Calculated properties

optB88-vdW//rev-vdW-DF2 run on CHCCC_ads on ruthenium (10-15) (remark: the same calculation in rev-vdW-DF2 missed its lab check) finished: formation energy relative to CH4(g) and H2(g) = 4.72 eV
RPBE//rev-vdW-DF2 run on molybdenum adatom on Mo(321) with preadsorbed fluorine at an areal density of 5.4 F atoms/nm², 1.11 nm² surface supercell (remark: the same calculation in rev-vdW-DF2 missed its lab check on clean surfaces) finished: formation energy relative to the Mo bulk phase = 1.05 eV, change in adsorption energy relative to the clean surface (positive = weaker binding) = 0.55 eV